{"compound": "MnCo7", "space_group": "Fm-3m, no. 225", "system": "(001) plane strained biaxially by +2%", "method": "MEAM (force field)", "ΔE vs. the undeformed cell [meV/atom]": 6.532, "average of the two in-plane principal stresses (tension taken as positive) [GPa]": 4.540}
{"compound": "Sc6TeSe", "space_group": "Amm2, no. 38", "system": "(001) plane strained biaxially by +3%", "method": "PET-OMAD-S (machine-learned potential)", "ΔE vs. the undeformed cell [meV/atom]": 14.71, "average of the two in-plane principal stresses (tension taken as positive) [GPa]": 3.520}
{"compound": "B6PBi3Sb2", "space_group": "P3m1", "system": "+2.4% uniaxial strain along [1-100], other dimensions held", "method": "GGA-PBEsol", "ΔE vs. the undeformed cell [meV/atom]": 6.031, "uniaxial tensile stress (negative in compression) [GPa]": 4.517}
{"compound": "L12 Pt3Ag", "system": "+1% strain along the [110] axis, no transverse cell relaxation", "method": "EAM (force field)", "ΔE vs. the undeformed cell [meV/atom]": 1.605, "uniaxial tensile stress (negative in compression) [GPa]": 3.325}
{"compound": "21H-SiC", "space_group": "P3m1", "system": "-1.5% biaxial strain in the (0001) plane", "method": "r2SCAN+D3(BJ)", "ΔE vs. the undeformed cell [meV/atom]": 9.427, "average of the two in-plane principal stresses (tension taken as positive) [GPa]": -10.13}
{"compound": "Fe3Co3Pt2", "space_group": "Fmmm, no. 69", "system": "(010)-plane biaxial strain: -2.25%, cell clamped out of plane", "method": "GGA-PBEsol", "remark": "doubtful", "ΔE vs. the undeformed cell [meV/atom]": 20.16}
{"compound": "tetragonal CaTiO3", "space_group": "I4/mcm", "system": "-2.25% uniaxial strain along [001]", "method": "PET-OMat-S (machine-learned potential)", "ΔE vs. the undeformed cell [meV/atom]": 5.691, "uniaxial tensile stress (negative in compression) [GPa]": -7.146}
{"compound": "Sn8S4SeTe3", "space_group": "C2/m, no. 12", "system": "ε_[001] = -2%, uniaxial", "method": "GAM", "ΔE vs. the undeformed cell [meV/atom]": 1.029, "uniaxial tensile stress (negative in compression) [GPa]": -0.589}
{"compound": "Hg3Zn2S5", "space_group": "R3m", "system": "-1% biaxial strain in the (11-20) plane", "method": "r²SCAN", "ΔE vs. the undeformed cell [meV/atom]": 1.580, "average of the two in-plane principal stresses (tension taken as positive) [GPa]": -1.033}
{"compound": "Ti8Ge", "space_group": "I4/mmm, no. 139", "system": "ε_[110] = +1%, uniaxial", "method": "MACE-MPA-0 (machine-learned potential)", "remark": "doubtful: it relaxed to a cell whose proportions differ from the given one's by over 8%", "ΔE vs. the undeformed cell [meV/atom]": 0.354, "uniaxial tensile stress (negative in compression) [GPa]": 0.669}
{"compound": "InGa6As3Sb4", "space_group": "R3m, no. 160", "system": "(0001) plane strained biaxially by -3%", "method": "r²SCAN", "ΔE vs. the undeformed cell [meV/atom]": 21.07, "average of the two in-plane principal stresses (tension taken as positive) [GPa]": -4.293}
{"compound": "In4Ga2Se5S", "space_group": "P3m1", "system": "+2.4% uniaxial strain along [1-100]", "method": "rev-vdW-DF2", "ΔE vs. the undeformed cell [meV/atom]": 2.860, "uniaxial tensile stress (negative in compression) [GPa]": 1.398}
{"compound": "CoPt3", "space_group": "Pm-3m, no. 221", "system": "(110)-plane biaxial strain: +2%, cell clamped out of plane", "method": "GGA-PBEsol", "remark": "doubtful", "ΔE vs. the undeformed cell [meV/atom]": 18.21}
{"compound": "Pb2Cr3As2O2", "space_group": "I-4m2, no. 119", "system": "(001)-plane biaxial strain: -3%, cell clamped out of plane", "method": "GGA-PBEsol", "remark": "doubtful", "ΔE vs. the undeformed cell [meV/atom]": 22.56}
{"compound": "Al7PSb6", "space_group": "I-4m2, no. 119", "system": "+1.5% strain along the [100] axis, no transverse cell relaxation", "method": "N12", "ΔE vs. the undeformed cell [meV/atom]": 2.007, "uniaxial tensile stress (negative in compression) [GPa]": 1.601}
{"compound": "W2TiS5Te", "space_group": "Cm, no. 8", "system": "(001)-plane biaxial strain: +1%, cell clamped out of plane", "method": "rev-vdW-DF2", "ΔE vs. the undeformed cell [meV/atom]": 1.752, "average of the two in-plane principal stresses (tension taken as positive) [GPa]": 1.369}
{"compound": "ilmenite-type CdSnO3", "system": "ε_[11-20] = -2%, uniaxial", "method": "LDA", "ΔE vs. the undeformed cell [meV/atom]": 2.741, "uniaxial tensile stress (negative in compression) [GPa]": -3.328}
{"compound": "Pb2CdSnTe4", "space_group": "R3m, no. 160", "system": "ε_[0001] = -1%, uniaxial", "method": "GGA-PBEsol", "ΔE vs. the undeformed cell [meV/atom]": 0.390, "uniaxial tensile stress (negative in compression) [GPa]": -0.378}
{"compound": "tetragonal AgInSe2", "system": "ε_[001] = +0.8%, uniaxial", "method": "SevenNet-l3i5 (machine-learned potential)", "ΔE vs. the undeformed cell [meV/atom]": 0.128, "uniaxial tensile stress (negative in compression) [GPa]": 0.176}
{"compound": "Mg3Au2Zn", "space_group": "Cmmm, no. 65", "system": "ε_[010] = -1%, uniaxial", "method": "r²SCAN", "ΔE vs. the undeformed cell [meV/atom]": 0.668, "uniaxial tensile stress (negative in compression) [GPa]": -1.063}
{"compound": "Tl2SnCl6", "space_group": "Fm-3m", "system": "-0.75% biaxial strain in the (001) plane", "method": "GGA-PBEsol", "ΔE vs. the undeformed cell [meV/atom]": 0.356, "average of the two in-plane principal stresses (tension taken as positive) [GPa]": -0.213}
{"compound": "Hf4ZrN4", "space_group": "I4/m, no. 87", "system": "(001) plane strained biaxially by -0.5%", "method": "GGA-PBEsol", "ΔE vs. the undeformed cell [meV/atom]": 0.985, "average of the two in-plane principal stresses (tension taken as positive) [GPa]": -2.245}
{"compound": "K2Li2SrP2", "space_group": "R-3m, no. 166", "system": "(0001)-plane biaxial strain: -3%, cell clamped out of plane", "method": "r²SCAN", "remark": "doubtful: a control may not isolate what it is meant to, or may not be quite as described", "ΔE vs. the undeformed cell [meV/atom]": 10.34, "average of the two in-plane principal stresses (tension taken as positive) [GPa]": -1.782}
{"compound": "Hg3Zn3Se4Te2", "space_group": "P3m1, no. 156", "system": "ε_[0001] = -4.5%, uniaxial", "method": "r²SCAN", "ΔE vs. the undeformed cell [meV/atom]": 13.00, "uniaxial tensile stress (negative in compression) [GPa]": -3.150}
{"compound": "2H-YCuO2", "system": "(10-10) plane strained biaxially by +1.2%", "method": "r²SCAN", "ΔE vs. the undeformed cell [meV/atom]": 3.340, "average of the two in-plane principal stresses (tension taken as positive) [GPa]": 3.056}
{"compound": "EuAu", "space_group": "Cmcm, no. 63", "system": "(001) plane strained biaxially by +1.6%", "method": "PET-OMat-S (machine-learned potential)", "ΔE vs. the undeformed cell [meV/atom]": 2.201, "average of the two in-plane principal stresses (tension taken as positive) [GPa]": 0.815}
{"compound": "In6AlSb7", "space_group": "R3m", "system": "+2% uniaxial strain along [0001]", "method": "r²SCAN", "ΔE vs. the undeformed cell [meV/atom]": 3.182, "uniaxial tensile stress (negative in compression) [GPa]": 1.501}
{"compound": "AlBiS", "space_group": "Cmc21, no. 36", "system": "(001)-plane biaxial strain: -3%, cell clamped out of plane", "method": "GGA-PBEsol", "remark": "doubtful", "ΔE vs. the undeformed cell [meV/atom]": 16.62}
{"compound": "CdAs2", "space_group": "I4122, no. 98", "system": "(100) plane strained biaxially by -1.6%", "method": "PET-OMAD-S (machine-learned potential)", "ΔE vs. the undeformed cell [meV/atom]": 1.860, "average of the two in-plane principal stresses (tension taken as positive) [GPa]": -0.738}
{"compound": "trigonal Se", "space_group": "P3121", "system": "+2.25% shear strain between [0001] and [1-100]", "method": "r2SCAN+D3(BJ)", "remark": "doubtful: it relaxed to a cell whose proportions differ from the given one's by over 8%", "ΔE vs. the undeformed cell [meV/atom]": 0.966, "shear stress component [GPa]": 0.508}
{"compound": "Cu3AsS3Se", "space_group": "Cm", "system": "-2.25% biaxial strain in the (010) plane", "method": "MACE-MPA-0 (machine-learned potential)", "ΔE vs. the undeformed cell [meV/atom]": 6.247, "average of the two in-plane principal stresses (tension taken as positive) [GPa]": -2.297}
{"compound": "UNiP2", "space_group": "P4/nmm, no. 129", "system": "(001) plane strained biaxially by +1.5%", "method": "PET-OMat-S (machine-learned potential)", "ΔE vs. the undeformed cell [meV/atom]": 4.645, "average of the two in-plane principal stresses (tension taken as positive) [GPa]": 2.953}